Calculated properties

compound	functional	remark	length of the new hafnium–silicon bond in the first reaction product [angstrom]	Mayer bond order of the new Hf-Si bond in the first product	Hf Hirshfeld charge (first product) [e]
HfI4 + SiH2Cl2 → Hf(SiHCl2)I3 + HI (silylation, gas phase)	ωB97X-D3(BJ)	an atom bridges the metal and another atom in the product	2.64	0.80	0.35